First-principles data

## dissociation of adsorbed CH3CH into adsorbed CH3C and H on Ru(0001)
r2SCAN+rVV10//rev-vdW-DF2 results
remark: the same calculation in rev-vdW-DF2 missed its lab check
ETS − EIS, with the adsorbed reactant as initial state: 0.01 eV

## bare Cu(111) versus β-Si3N4(0001) with 6.0 OH and 6.0 NH per nm², initial uptake of tetraisopropoxohafnium with no inhibitor, precursor at 10 Pa
transition-state theory on optB88-vdW//r2SCAN+rVV10 (no better than guessing on published processes) results
remark: r2SCAN+rVV10 missed its lab check on sticking probabilities; first steps on ideal surfaces, not a film's selectivity; the limits are for a further step that takes 1 s or no time; the slab has a lower form; this approach missed its lab check on selectivity; uptake on Cu(111) may be too high
lower limit of the base-10 logarithm of the rate of uptake on Cu(111) relative to that on hydroxylated Si3N4 at 250 °C: -1.0
lower limit of the base-10 logarithm of the rate of uptake on Cu(111) relative to that on hydroxylated Si3N4 at 350 °C: -2.1
upper end of the estimated range of log10 of the Cu(111) versus hydroxylated Si3N4 uptake-rate ratio at 250 °C: 0.0
upper end of the estimated range of log10 of the Cu(111) versus hydroxylated Si3N4 uptake-rate ratio at 350 °C: -0.1

## amorphous InGaZnO4 (cooled at 270 K/ps), In atom (bonded to 5 O; 3.70 Å from the defect) at an O vacancy holding two H (charge 0; as two H on metals; the missing O was bonded to 3 Zn; nearest metals Zn at 1.6 Å, Zn at 2.1 Å, Zn at 2.3 Å, Zn at 3.1 Å and In at 3.7 Å)
r²SCAN results
remark: such values missed their lab check, which had only other elements; a learned potential made the glass
quadrupole coupling constant C_Q of ¹¹⁵In: -153 MHz
asymmetry ηQ of the quadrupole coupling tensor: 0.63

## InP, indium–phosphorus divacancy (V_In–V_P), charge -1, spin 1/2, about C3v symmetry, nucleus: P with 4 In at 2.56 Å, 6.33 Å from the atom with the most spin, mean of 3 alike
HSE06 results
remark: this charge is never the stable one; the isotropic part lacks core polarization
weakest principal phosphorus-31 hyperfine coupling: 15.1 MHz
intermediate-magnitude principal value of the ³¹P hyperfine tensor: 15.2 MHz
³¹P A-tensor principal component of greatest magnitude: 21.9 MHz

## a-SiO2 (4.1 OH/nm²), reaction Ru(tmm)(CO)3 → Ru(tmm)(CO)2* + CO (Ru(tmm)(CO)3 = tricarbonyl(trimethylenemethane)ruthenium) at a full inhibitor layer of tris(dimethylamino)(methyl)silane (bound by SiMe(NMe2)3 + H* → SiC5H15N2* + C2H7N; 1.4 per nm²), less one molecule per cell,, simulation cell cross-section 1.45 nm²
HSE06-D3(BJ)//r2SCAN+rVV10 results
remark: not checked against measurements; one patch of a glass that a learned potential made; the slab has a lower form
final-state energy with products adsorbed, relative to reactants at infinite separation: 0.76 eV
overall energy change of reaction from isolated reactants to isolated products: 0.93 eV

## the aqueous cleavage of the Si-C bond of Si(OSiH3)2(OH)-CH3 (a cluster model of a low-k organosilicate) by acid hydrolysis with H3O⁺, 3 further explicit waters, etchant at 1 mol/L, dissociative path
PBE0-D3(BJ)/SMD//B3LYP-D4 results
remark: this method missed its lab check; no saddle was found, so a constrained structure stands in for it; in ωB97M-V/SMD it lies below a neighboring minimum, so is no barrier from that side; probably too high, as the hydronium must stay beside the bond
Gibbs energy of the third transition state relative to the separated reactants (Si-O forms, Si-C breaks and H transfer, 25 °C): 181.7 kJ/mol

## rutile-structured TiO2, (110) film strained 25% of the way to the lattice of RhO2, space group Ima2
r2SCAN+rVV10 results
remark: not checked against measurements; its symmetry isn't settled
fraction of O character at the top of the valence band: 0.98
Ti contribution to the conduction band minimum: 0.97

## a 3-atom Rh cluster on TiN(111), with a full layer of NH in the places of the next N, unreacted with the surface
r2SCAN+rVV10 results
remark: this method missed its lab check; rests on an intact structure that is metastable against reacting with the surface; an idealized termination
energy of the heaped or upright form less the flat-lying form: -0.65 eV

## Cu native-oxide surrogate, Cu2O(100) with 5.6 bridging OH per square nanometer, MoCl5 adsorbed on a full inhibitor layer of butanethiol (bound by BuSH + OH* → C4H9S* + H2O; 5.6 per nm²), less one molecule per cell,, 1.43 nm² periodic slab, gas held at 10 Pa
transition-state theory on r2SCAN+rVV10 results
remark: not checked against measurements; with estimated vibrations
log10(equilibrium coverage) of the molecularly adsorbed species at 400 °C, as a fraction of sites and with reactions neglected: -1.5

## gaseous GeCl2(CO), name: carbonyldichlorogermanium
ωB97M-V//ωB97X-D3(BJ) results
Cl 3p component of the MO emptied upon vertical ionization: 52 %
Ge 4s component of the MO emptied upon vertical ionization: 26 %
Ge 4p component of the MO emptied upon vertical ionization: 19 %
r_rms (ionized orbital, vertical ionization): 2.0 Å

## gaseous [InCl3]2, name: indium trichloride dimer
ωB97X-D3(BJ) results
ZPE: 0.215 eV
lowest harmonic wavenumber ν̃_min: 10 cm^-1
highest normal-mode frequency (harmonic): 424 cm^-1

## an O vacancy near the interface of monoclinic HfO2(001) on amorphous SiO2, 2.0 Å into the amorphous SiO2 from interface 1, at a site bonded to 2 Si
HSE06 results
remark: one site in one model; a nearby site is lower; a lower state of another sort isn't counted; this method missed its lab check; includes rebonding
mass-weighted displacement ΔQ between charge states +2 and 0: 19.1 amu^½ Å

## Si0.5Ge0.5(100)-(2×1), with one H on each dimer atom, etch step (*Ge)(*GeH)(*Si)SiH + HCl(g) → (*GeH)(*Si)SiHCl + *GeH (HCl breaking the Si-Ge back bond), at the Si that starts bonded to H at 1.49, Si at 2.36, Ge at 2.40 and Ge at 2.45 Å, whose 2.40 Å bond breaks, 1.22 nm² cell
r2SCAN+rVV10 results
remark: its k-points omit Γ, so the gap may be too wide; one random arrangement of the alloy
calculated HOMO–LUMO gap of the thin slab before the step, including surface states: 1.68 eV
calculated Eg of the thin slab at the TS, surface states included: 1.63 eV
calculated electronic gap of the thin slab model with surface-bound products, counting surface states: 1.78 eV

## β-phase Ga2O3 (C2/m) at a doping level of 1.6×10²¹ cm⁻³ (Ta substituting for 4.17% of the Ga atoms), periodic array of neutral dopants, site beside 6 O, at the undoped r2SCAN lattice, site symmetry m
r²SCAN results
remark: not checked against measurements
mean radius R1 of the first coordination shell of Ta: 2.050 Å
shortest Ta nearest-neighbor distance: 1.964 Å
largest distance from Ta to a nearest neighbor: 2.142 Å
distance of Ta from the ideal lattice position: 0.05 Å
supercell magnetic moment per dopant atom: 1 μB
average first-nearest-neighbor (1NN) distance at the host site prior to substitution: 1.998 Å

## the reaction SiH3N(CH3)2* → SiH2N(CH3)2* + H* on Mo(111)
RPBE//rev-vdW-DF2 results
remark: it probably has a faster way to split
ETS − EIS, with the adsorbed reactant as initial state: 0.02 eV
apparent activation barrier, referenced to the gas-phase reactant: -1.15 eV

## amorphous Ga-Zn oxide (Ga:Zn = 1:2), Zn atom (neighbours O at 1.95, 1.97, 1.97 and 1.98 Å; nearest metal Zn at 2.85 Å; 3.56 Å from the defect) at interstitial H (charge 0; as H on metal; nearest metals Zn at 1.7 Å, Zn at 1.9 Å, Ga at 2.9 Å, Zn at 3.6 Å and Ga at 3.7 Å)
r²SCAN results
remark: a learned potential made the glass; the structure isn't a minimum in HSE06; the isotropic part lacks core polarization; this form is never the stable one in HSE06
Fermi contact term a_iso for ⁶⁷Zn: -4.2 MHz
⁶⁷Zn hyperfine principal value (smallest in magnitude): -3.7 MHz
zinc-67 principal hyperfine parameter A of intermediate magnitude: -3.9 MHz
largest-magnitude principal value of the ⁶⁷Zn hyperfine tensor: -4.9 MHz

## vtms adsorbed on Al-terminated θ-CuAl2(001), vtms: vinyltrimethylsilane, SiC5H12
rev-vdW-DF2 results
remark: this method missed its lab check
adsorption energy E_ads (negative = bound): -1.48 eV
formation energy w.r.t. CH4(g) + SiH4(g) + H2(g): 1.66 eV

## Al8Mo3 [C2/m], migration of a lattice Mo atom into a neighboring V_Mo site, jump between crystallographically equivalent 4i Mo sites 3.33 Å apart, Δr = (-0.19, 0, -0.32) in direct coordinates, unit cell with beta = 101 deg
RPBE + a wind-force scattering model results
remark: the same calculation in r2SCAN missed its lab check; the scattering model may not suit this case; may be far off, as the crystal has few carriers; the calculated sign isn't robust; its sign is often wrong in transition metals
K (= Z*w·ρ, j ∥ jump direction, negative along the electron flow): 2880 μΩ-cm

## bond scission of adsorbed Ni(PF3)4 that gives Ni(PF3)3* and PF3* on the Si-terminated (111) surface of NiSi2
RPBE//rev-vdW-DF2 results
remark: this method puts whole depositions too far uphill
ΔE_rxn (species adsorbed separately): 0.61 eV

## monoclinic ZrO2 [P21/c], Sn migration by the vacancy mechanism, path: the lowest for long-range travel along one line, on Zr's site, paired with a vacancy of Zr, charge -4
r²SCAN results
remark: a rival form or path lies close; not checked against measurements
migration volume (positive if pressure raises the barrier): -3.8 Å³
biaxial strain sensitivity of the activation energy for migration, (001) plane, tension positive: -44 meV/%
dE_m/dε (uniaxial stress ∥ [100], tensile ε > 0): 32 meV/%

## InF3(01-12), reaction In* + 3 F* + 2 H2(g) → In vacancy + InH2F(g) + 2 HF(g) at a top In atom (originally bonded to 6 F), 1.17 nm² cell
rev-vdW-DF2//r2SCAN+rVV10 results
remark: r2SCAN+rVV10 missed its lab check on which materials etch
overall ΔE per removed atom: 4.80 eV

## Pt cluster with 3 atoms on Ir(111), unreacted adsorbed state
r2SCAN+rVV10 results
remark: this method missed its lab check
energy of the heaped or upright form less the flat-lying form: 1.60 eV

## the reactant complex of the gas-phase abstraction NbCl5 + CH3 → NbCl4 + CH3Cl, doublet
r2SCAN-D4//ωB97X-D3(BJ) results
remark: not checked against measurements
enthalpy minus the summed enthalpies of the isolated reactants, all at 298 K: -18.8 kJ/mol

## 4H-SiC [P63mc], interstitial F, 4H polytype, charge -1, no free-carrier scattering, 1e20 defects/cm³
r2SCAN + T-matrix and Boltzmann transport results
remark: this method missed its lab check on dopants that give free carriers; the defect's scattering is probably a little low
mode-averaged phonon-defect scattering rate at ν = 2 THz: 0.13 ns⁻¹
mode-averaged phonon-defect scattering rate at ν = 3 THz: 0.64 ns⁻¹
mode-averaged phonon-defect scattering rate at ν = 4 THz: 2.0 ns⁻¹
mode-averaged phonon-defect scattering rate at ν = 6 THz: 12 ns⁻¹
mode-averaged phonon-defect scattering rate at ν = 8 THz: 46 ns⁻¹
mode-averaged phonon-defect scattering rate at ν = 12 THz: 64 ns⁻¹

## wurtzite GaN [P63mc], Ta on Ga's site, charge +2
PBEsol results
remark: from a small supercell, whose images affect the defect strongly
on-site force constant of Ta along the softest direction: 35.0 eV/Å²
Ta self-force constant in the principal direction of intermediate stiffness: 39.2 eV/Å²
largest eigenvalue of the on-site force-constant matrix of Ta: 39.2 eV/Å²

## B/Ni(111) adlayer system with atomic B, cell cross-section 0.85 nm^2
RPBE//rev-vdW-DF2 results
remark: not checked against measurements; the surface itself rearranges
E_f per adsorbate at 7.1 nm⁻² (average, referenced to BH3(g) and H2(g)): -1.13 eV

## an isolated pair of neutral Mg and Co atoms, lowest electronic state found, positive if the Co end is positive
scalar-relativistic r2SCAN results
dipole moment at a separation of 1.6 Å: 0.30 D
dipole moment at a separation of 1.8 Å: -0.14 D
dipole moment at a separation of 2 Å: -0.24 D
dipole moment at a separation of 2.2 Å: -0.41 D

## a single Ru adatom on Co(0001) with Ti in a quarter of its top layer
RPBE results
remark: the added element's arrangement is assumed
shortest distance to an Co atom at the most stable adsorption site: 2.35 Å
zad − z_top(clean) at the lowest-energy site: 1.56 Å
q_Bader at the most stable adsorption site: -0.36 e
magnitude of the adatom's Hirshfeld magnetic moment (spin only) at the lowest-energy site: 1.69 μB

## a-InGaZnO (In:Ga:Zn = 10:1:1), O atom (bonded to 3 In and 1 Zn; 3.13 Å from the defect) at interstitial H (charge +1; as a hydroxyl; nearest metals In at 2.6 Å, In at 2.6 Å, In at 3.0 Å, In at 3.1 Å and In at 3.2 Å)
r²SCAN results
remark: not checked against measurements; a learned potential made the glass; includes a lasting rearrangement of the glass; without the cell's charged background, about 0.2 eV higher per unit of positive charge; with the core hole its sign may differ
initial-state oxygen 1s core-electron binding energy minus its mean value in the film without defects: -0.10 eV
ΔEB(O 1s, initial state) with respect to the same site in the defect-free cell: -0.33 eV

## polar orthorhombic ZrO2 (space group 29) with cation-site Co at 3.12% and compensating O vacancies on 1.56% of the O sublattice, fully relaxed, single Zr31CoO63 SQS
HSE06 results
remark: not checked against measurements
calculated energy gap (counting any defect levels): 4.39 eV

## near-interfacial V_In defect with one H atom added, a-HfO2 on a-In2O3, a-In2O3 side of interface 1, d = 3.0 Å
HSE06 results
remark: one site in one model; its depth differs with its charge; this method missed its lab check
A_iso(17O) of the atom with the highest spin population, q = +2: -40.3 MHz

## inward diffusion of N at the Si-terminated MnP-type RhSi(011) surface, axes b < a < c, 1.3 N atoms/nm², from its most stable site on the surface to that up to 2.15 Å deep
rev-vdW-DF2 results
remark: not checked against measurements
overall activation energy (no ZPE): 1.57 eV
ZPE-corrected barrier minus uncorrected barrier: 0 eV
attempt frequency ν0 (T = 300 °C): 5.2e+12 s⁻¹